LaIr2GeP in P4/nmm, #129, neutral iridium vacancy defect (v(Ir)) (5-fold site), 30-atom simulation cell by r2SCAN+SOC => density of states within about 0.4 eV of the Fermi energy 0.489 states/eV per atom
SrYAgSTe2 in Cmcm, #63, neutral antisite silver on the yttrium sublattice (Ag(Y)), 36-atom supercell, elemental reference states by PBEsol => E_f 5.15 eV